When Mg on the Bi site (MgBi) in Au6 Bi2 Ge1 (space group P-3) (1 in every 6 substituted) is calculated with DFT-HSE06, the ΔE_sub is -1.16 eV.